Simulation summary

formula  symmetry  case  method  hole mass (harmonic mean over directions) [m_e]  energy relative to the unstrained cell [meV/atom]  mean in-plane stress, positive in tension [GPa]
Pb2Sn6Se7S  Cm  -2% biaxial strain in the (010) plane  rev-vdW-DF2  0.114  4.022  -1.196